DFT results

According to mBEEF, Ni₄TiZrSi₁₂ in C2/m (remark: doubtful: it includes the strain energy of another functional's geometry) has an energy of mixing from TiNi2Si6 and ZrNi2Si6 in the Immm structure of 10.38 meV/atom.